First-principles data

When cubic Al1 Cu1 Ir1 Nb1 [F$\bar{4}$3m] is calculated with LDA (remark: doubtful: it includes the strain energy of another functional's geometry), the formation energy is -0.47 eV/atom.

We ran r²SCAN on orthorhombic Ca2 Ir1 Pt1 Sn4 [Amm2] and found that its formation energy is -0.70 eV/atom.

When a 2D slab of rhombohedral Bi2 Ca1 O4 [R$\bar{3}$m] (1L) is calculated with rev-vdW-DF2, the formation energy is -1.81 eV/atom.

When cubic Fe2 Ge1 Mn1 [F$\bar{4}$3m] is calculated with r²SCAN (remark: doubtful), the formation energy is -0.05 eV/atom.

We ran HSE06 on tetragonal Co8 Fe1 Ni2 Ru5 [I$\bar{4}$2m] (remark: doubtful: it includes the strain energy of another functional's geometry) and found that its formation energy is 0.10 eV/atom.

We ran r²SCAN on tetragonal La3 N6 W2 [I4/mmm] and found that its formation energy is -1.31 eV/atom.

We ran optB88-vdW on Ag2CrBr6 [R-3] and found that its formation energy is -0.87 eV/atom.

When rhombohedral Cu1 S6 Sc5 Se2 [R3m] is calculated with PET-MAD-S 1.6 (machine-learned potential), the formation energy is -1.93 eV/atom.

We ran SevenNet-0 (machine-learned potential) on hexagonal Au1 Er1 Sn1 [P6$_3$mc] and found that its formation energy is -0.81 eV/atom.

We ran r²SCAN on rhombohedral Ba2 Cu1 Pt1 [R3m] and found that its formation energy is -0.49 eV/atom.

We ran rev-vdW-DF2 on monoclinic S3 Se1 Sn1 W1 [C2/m] and found that its formation energy is -0.38 eV/atom.

When orthorhombic S1 Se1 Te1 Zn3 [Imm2] is calculated with PBEsol, the formation energy is -0.59 eV/atom.

When tetragonal Ni12 Pt1 Sb3 [P4/mmm] is calculated with MACE-MPA-0 (machine-learned potential), the formation energy is -0.12 eV/atom.

When Mg2Zn8Se2Te3S5 [Pm] is calculated with SevenNet-l3i5 (machine-learned potential), the formation energy is -0.77 eV/atom.

We ran MACE-MPA-0+D3(BJ) (machine-learned potential) on hexagonal Ag1 Ca1 P1 [P$\bar{6}$2m] and found that its formation energy is -0.81 eV/atom.

When tetragonal Fe4 Ga1 Ge1 Sn2 [I4mm] is calculated with r²SCAN, the formation energy is 0.46 eV/atom.

We ran SevenNet-l3i5+D3(BJ) (machine-learned potential) on orthorhombic Ba1 O8 Sr3 [Immm] and found that its formation energy is -1.97 eV/atom.

When monoclinic Bi1 S1 Sb1 Se1 Te1 [Cm] is calculated with SCAN (remark: doubtful: it includes the strain energy of another functional's geometry), the formation energy is -0.19 eV/atom.

We ran PBEsol on rhombohedral Fr1 I2 K1 [R$\bar{3}$m] and found that its formation energy is -1.61 eV/atom.

We ran optB86b-vdW on In5P3As2 [C2] (remark: doubtful: it includes the strain energy of another functional's geometry) and found that its formation energy is -0.19 eV/atom.

We ran LDA on chalcopyrite AgInS$_2$ (remark: doubtful: it includes the strain energy of another functional's geometry) and found that its formation energy is -0.48 eV/atom.

We ran r2SCAN+SOC on rhombohedral C3 Mo4 [R3m] (remark: doubtful: it includes the strain energy of another functional's geometry) and found that its formation energy is -0.02 eV/atom.

When rhombohedral C3 N4 Ti7 [R$\bar{3}$m] is calculated with LDA (remark: doubtful: it includes the strain energy of another functional's geometry), the formation energy is -1.71 eV/atom.

When YVO4 [I41/amd] is calculated with WC, the formation energy is -3.10 eV/atom.

When monoclinic Al2 As1 Ga1 In3 P5 [Cm] is calculated with SCAN+rVV10 (remark: doubtful: it includes the strain energy of another functional's geometry), the formation energy is -0.44 eV/atom.

When trigonal Ni2 S3 Sn1 [P$\bar{3}$m1] is calculated with rev-vdW-DF2 (remark: doubtful: it includes the strain energy of another functional's geometry), the formation energy is -0.48 eV/atom.

When hexagonal In3 La3 Rh2 [P$\bar{6}$2m] is calculated with vdW-DF3-opt1, the formation energy is -0.65 eV/atom.

When triclinic Co4 Ni5 Rh2 [P1] is calculated with MACE-MPA-0 (machine-learned potential), the formation energy is 0.02 eV/atom.

We ran r2SCAN+D3(BJ)-ATM+SOC on tetragonal Ga5 Ir1 Ti1 [P4/mmm] (remark: doubtful: it includes the strain energy of another functional's geometry) and found that its formation energy is -0.41 eV/atom.

We ran SevenNet-l3i5 (machine-learned potential) on beta-TaNO [P21/c] and found that its formation energy is -1.94 eV/atom.

We ran r2SCAN-L on tetragonal Al2 Cr1 Mo3 V6 [I4mm] (remark: doubtful: it includes the strain energy of another functional's geometry) and found that its formation energy is -0.14 eV/atom.

When monoclinic Hg1 I2 Pb2 S2 [C2/m] is calculated with PBEsol, the formation energy is -0.57 eV/atom.